## TaNb3B4 in Pm-3m
WC results
remark: doubtful: it includes the strain energy of another functional's geometry
alloy formation enthalpy from the Fm-3m parent compounds TaB and NbB: -1.485 meV/atom